Simulation summary

Q: What does DFT-r2SCAN give for monoclinic Ag₃F₆Ru (space group P2₁/c, #14)?
A: The calculated band gap is 0.40 eV.

Q: What does DFT-HSE06 give for monoclinic CaFeLaO₆Sn (space group Pc, #7)?
A: The calculated band gap is 3.79 eV.

Task: estimate the DFT-HSE06 result for triclinic MnO₈P₂V (space group P1, #1).
Answer: calculated band gap 1.85 eV

Q: What does r²SCAN+rVV10 give for monoclinic BrCl₃Re (space group C2/m, #12)?
A: The calculated band gap is 1.26 eV.

Q: What does DFT-HSE06 give for monoclinic Cr₂FeNaO₈ (space group C2/m, #12)?
A: The calculated band gap is 3.10 eV.

Task: estimate the DFT-r2SCAN result for La2MgAg4Ga3 (space group P-4m2).
Answer: calculated band gap 0.00 eV

Task: estimate the DFT-r2SCAN result for Ti2Nb3Mo4 (space group P-3m1).
Answer: calculated band gap 0.00 eV

Task: estimate the DFT-HSE06 result for tetragonal Er₄O₇S₃Si₂ (space group I4₁/amd, #141) (remark: 4f levels left out).
Answer: calculated band gap 3.64 eV